As measured, RbBr (Fm-3m) has a band gap of 7.2 eV (NaCl structure). We ran PBE0 on rocksalt rubidium bromide (Fm$\bar{3}$m) (r2SCAN+rVV10 optimized structure) and found that its theoretical band gap is 6.25 eV. We ran revTPSS on dysprosium arsenide (DyAs) (Fm$\bar{3}$m) (remark: 4f levels left out) and found that its theoretical band gap is 0.00 eV.